DFT results

| compound | symmetry | system | method | result |
|---|---|---|---|---|
| rhombohedral Mo6O27Os2Rb2 | R-3, #148 | - | r²SCAN+U | magnetization M 0.0 μB per atom |
| hexagonal B6CrV2 | P6/mmm, #191 | spin polarisation off | DFT-r2SCAN | bulk modulus B0 300 GPa |
| BrCl2CsSn perovskite | P4/mmm, #123 | - | r²SCAN+rVV10 | atomic volume 35 Å^3/atom |
| tetragonal BrFe2SbSe4 | I4/m, #87 | - | r²SCAN+rVV10 | magnetization M 0.0 μB per atom |